Computed values

[DFT (PBE)] ruthenium cobalt hydride RuCoH3 [No. 63]: D(E) averaged from about 0.2 eV below to about 0.2 eV above E_F = 0.705 states/eV per atom, spin polarization near the Fermi level = -62.32 %, maximum local spin moment = 1.444 Bohr magnetons
[DFT (PBE)] intermetallic Ni3Cu3Sn2 [No. 6], +3% shear strain between [010] and [001]: D(E) averaged from about 0.2 eV below to about 0.2 eV above E_F = 0.489 states/eV per atom